1. Ag2 Ge1 S4 Sr1 (I-42m, tetragonal): r2SCAN meta-GGA theoretical density 4.65 g/cm^3, cohesion energy 3.78 eV atom⁻¹; vs lab value: density = 4.688 g/cm³ (tetragonal, calculated from X-ray cell)
2. Ba1 O12 Sr3 Zr4 (Pm, monoclinic): r2SCAN meta-GGA bulk elastic modulus 158 GPa
3. LaNi2In2 (P4/nmm), (100) surface, no spin: r2SCAN meta-GGA work function φ 4.0 eV
4. Al2 Si1 Te1 (I-42d, tetragonal), (101) face: r2SCAN+rVV10 (remark: may be polar) specific surface energy 0.9 J/m^2
5. Mg1 S3 Y2 (P-3m1, trigonal): r2SCAN meta-GGA minimum principal-axis plasma energy ħω_p,min 1.10 eV, second-largest principal plasma energy ħω_p as a fraction of the largest 1, flat-surface solar absorptance 47 %, luminous transmittance in daylight (10 nm film) 39 %, −ε′/ε″ (633 nm) 0.00, reflectance at 633 nm 45 %
6. C2 Ga1 Hf4 N1 (R-3m, rhombohedral), NSP calculation: r2SCAN meta-GGA formation energy from the elements -1.2 eV atom⁻¹
7. Ga2 O6 Sr3 (Cmc21, orthorhombic): r2SCAN meta-GGA theoretical density 5.01 g/cm^3, energy above the convex hull of competing phases 36 meV/atom, cohesion energy 5.18 eV atom⁻¹
8. TiW7 (R-3m), spin-orbit: if heavy: Ziman's formula (on r2SCAN's electron-phonon coupling, with PBEsol's spin-orbit correction) relative increase in electron-phonon resistivity with temperature at 300 K in r²SCAN (spin-orbit correction included, if any) 0.376 % per K
9. Ti3Al3C (Fd-3m), (110) surface: r2SCAN meta-GGA specific surface energy 1.9 J/m^2
10. Al1 Mg2 Sc1 (P4mm, tetragonal): r2SCAN, quasi-harmonic to first order direction-averaged linear expansion coefficient αL(300 K) computed with the r2SCAN functional 17.4 10⁻⁶/K, mean αL (r²SCAN, 300–1000 K) 18.5 10⁻⁶/K, Grüneisen γ (300 K, r²SCAN) 1.461, (∂P/∂T)_V at 300 K (r2SCAN) 2.68 MPa/K
11. Bi1 Mn1 O5 V1 (P-1, triclinic): r2SCAN+U (remark: without scattering by spins) r2SCAN+U phonon thermal conductivity in the a direction at 300 K from Boltzmann transport theory 3.34 W m-1 K-1, b-axis lattice thermal conductivity κl at T = 300 K from Boltzmann transport theory at the r²SCAN+U level 2.95 W m-1 K-1, r²SCAN+U Boltzmann transport lattice thermal conductivity κ_lat along [001] at 300 K 3.51 W m-1 K-1, r2SCAN+U Boltzmann-transport lattice thermal conductivity κl along the highest-κ direction at 300 K 3.90 W m-1 K-1, average κL at 300 K without isotope scattering (r2SCAN+U, phonon BTE) 3.27 W m-1 K-1
12. LiRh2Sb (Fm-3m): r2SCAN+rVV10 V/N 14 Å³/atom